{"formula": "N₂H₄* → NH₂NH* + H* on Mo(110) precovered with 6.2 I/nm²", "case": "surface cell area 1.12 nm²", "xc": "optB88-vdW//rev-vdW-DF2", "remark": "not checked against measurements", "ΔE_rxn (species adsorbed separately) [eV]": -0.95}
{"formula": "reaction Ti(CH3)2(Cp)* → Ti(CH3)2* + (Cp)* on Si/Ti-terminated Ti5Si3(0001)", "xc": "r2SCAN+rVV10//rev-vdW-DF2", "remark": "this method puts whole depositions too far uphill; run without spin, with rev-vdW-DF2's change with spin added; the program warned about an electronic state", "ΔE_rxn (species adsorbed separately) [eV]": 0.00}
{"formula": "(110) surface of silicon with every outermost atom terminated by a single hydrogen atom", "case": "etch step (*Si)(*SiH)2Si• + ClF3(g) → (*Si)(*SiH)2SiF + ClF2(g) (the dangling bond taking F from ClF3), 1.25 nm² surface cell", "xc": "HSE06-D3(BJ)//r2SCAN+rVV10 with a ωB97M-V cluster correction", "remark": "not checked against measurements; other bonds change too", "ΔE_rxn from isolated reactants to adsorbed products (before desorption) [eV]": -6.81}
{"formula": "otherwise clean InN(10-10)", "case": "reaction Cl* + H* → HCl(g) (recombinative desorption) at two top atoms that face each other across a trough (In-Cl and N-H), 1.61 nm² cell", "xc": "r2SCAN+rVV10", "remark": "not checked against measurements", "reaction energy with products at infinite separation [eV]": 3.14}